Simulation summary

[PET-OMat-S (machine-learned potential)] TaPt₂Al₂Ge (space group I4/mmm): V/N = 15.6 Å^3/atom
[DFT-r2SCAN] ZrMnRh2 (space group P4/mmm): V/N = 15.9 Å^3/atom